Computed values

r2SCAN+rVV10 run on ordered Ti0.25Zr0.75Se1.5Te0.5 in #156, under 4.5 GPa finished: a = 3.698 angstrom, c-axis lattice parameter = 23.91 angstrom, density = 6.162 g/cm3, average distance from each atom to its closest neighbor = 2.662 angstrom, ⟨d⟩ from the Ti site to its 6 NNs = 2.652 angstrom
r2SCAN run on Ru2TaVO8 in Imm2, +2.4% biaxial strain in the (010) plane finished: a = 6.766 angstrom, unit cell dimension b = 6.571 angstrom, c-axis lattice parameter = 5.885 angstrom, density = 7.134 g/cm3, average distance from each atom to its closest neighbor = 1.933 angstrom, minimum first-shell distance around V = 1.837 angstrom